At the r²SCAN+rVV10 level, the (0001) surface of Bi4P2Te3 (space group P-3m1) shows an E_vac − E_VBM of 5.27 eV. At the r²SCAN+rVV10 level, ordered CdSe0.75S0.25 (space group Pmn2_1) shows a ρ_calc of 5.42 g cm⁻³, an E_hull (compound itself excluded from the hull) of 2 meV per atom and a cohesion energy of 2.80 eV/atom. According to DFT-r2SCAN, La5Pb3 (space group P6_3/mcm) has an elastic shear modulus of 25 GPa and an E-modulus of 64 GPa. At the DFT-r2SCAN level, Fe11Ti5O24 (space group P1) shows an elastic shear modulus of 77 GPa and an E-modulus of 206 GPa. According to RPBE, the (10-12) surface of BaCuP (space group P63/mmc) has a DFT-RPBE adsorption energy E_ads of C of 3.56 eV. At the DFT-r2SCAN level, the Zr2Si(11-21) surface (space group P-62m) shows a surface energy γ of 1.88 J/m2. According to DFT-r2SCAN, KCd2Ge2 (space group I4/mmm) has a volume of 24.3 Å^3/atom. According to DFT-r2SCAN, the Ti2Mn3Ge(0001) surface (space group P6_3/mmc) has a surface energy γ of 2.19 J/m2. At the RPBE level, the stannite Cu2CdSnSe4(001) surface (remark: relaxed again to a volume 9% larger than its try's) shows a DFT-RPBE adsorption energy E_ads of H of 0.89 eV. At the r²SCAN+rVV10 level, Pb15FeS48 (space group Cm) shows an E_form of -0.24 eV/atom. According to G0W0 with spin-orbit coupling, Na3ScBr6 (space group P-31c) has a computed band gap of 6.32 eV. At the DFT-r2SCAN level, CuGa3P2Se2 (space group P-4m2) shows a ρ_calc of 4.87 g cm⁻³, an E_hull (compound itself excluded from the hull) of 8 meV per atom and a cohesion energy of 3.57 eV/atom.